{"formula": "I-42d ZnSnAs2(110) on F-43m AlAs(110)", "xc": "r2SCAN+rVV10 with HSE06 band edges", "remark": "not checked against measurements", "valence band offset E_v(ZnSnAs2) − E_v(AlAs) [eV]": 0.69, "conduction band offset E_c(ZnSnAs2) − E_c(AlAs) [eV]": -0.65}
{"formula": "tetragonal CdSnAs2(110)/tetragonal AlInAs2(112) [zincblende (110)] junction, coincidence cell 2", "xc": "r2SCAN+rVV10", "remark": "not checked against measurements", "valence band offset E_v(CdSnAs2) − E_v(AlInAs2) [eV]": 0.19, "conduction band offset E_c(CdSnAs2) − E_c(AlInAs2) [eV]": -0.94}
{"formula": "MoSeS on SnSe2", "xc": "r2SCAN+rVV10 with HSE06 band edges", "remark": "this method failed a lab check: barrier for holes", "valence band offset E_v(SnSe2) − E_v(MoSeS) [eV]": -0.227}
{"formula": "LuB2 on 3C-SiC(001)", "xc": "r2SCAN with HSE06 band edges", "remark": "this method failed its lab check", "E_c − E_F at the interface [eV]": 0.41, "E_F − E_v at the interface [eV]": 1.81}
{"formula": "crystalline HfZrN2/amorphous Al2O3 gate stack, interfacial oxygen 7 nm⁻²", "xc": "r²SCAN", "remark": "a learned potential made the glass; this method failed its lab check", "effective work function of the metal on the dielectric [eV]": 4.612}
{"formula": "Ca on InAs(110)", "xc": "r²SCAN", "interface energy [J m⁻²]": -3.35}
{"formula": "film of cubic MgAg(111) on rhombohedral Al2O3(0001)", "xc": "r2SCAN+rVV10", "remark": "this method failed a lab check: work of separation", "W_sep [J m⁻²]": 2.38}
{"formula": "film of tetragonal CuAl2(110) on monoclinic Sc2Si2O7(010)", "xc": "r2SCAN+rVV10", "shortest film–substrate distance [angstrom]": 1.85, "interface dipole Δ [eV]": 1.98}
{"formula": "Pm-3m ScAl3(100) on P-4m2 InGaSb2(001) [zincblende (100)]", "xc": "r2SCAN+rVV10 with HSE06 band edges", "remark": "this method failed a lab check: a barrier's change between two metals on one substrate", "E_c − E_F at the interface [eV]": -0.06, "E_F − E_v at the interface [eV]": 0.17}
{"formula": "D019 Ti3Al(10-10) on orthorhombic CuSbS2(001)", "xc": "r2SCAN+rVV10 with HSE06 band edges", "remark": "this method failed a lab check: a barrier's change between two metals on one substrate", "E_c − E_F at the interface [eV]": 0.83, "E_F − E_v at the interface [eV]": 0.81}
{"formula": "trigonal Ge2Sb2Te5(0001)/monoclinic HfZrO4(001) [ferroelectric hafnia (100)] junction", "xc": "r2SCAN+rVV10 with HSE06 band edges", "valence band offset E_v(Ge2Sb2Te5) − E_v(HfZrO4) [eV]": 3.89, "conduction band offset E_c(Ge2Sb2Te5) − E_c(HfZrO4) [eV]": -1.50}
{"formula": "tetragonal Ti5Si4(001) on cubic CaO(100)", "xc": "r2SCAN+rVV10 with HSE06 band edges", "remark": "this method failed a lab check: a barrier's change between two metals on one substrate", "E_c − E_F at the interface [eV]": 1.65, "E_F − E_v at the interface [eV]": 3.66}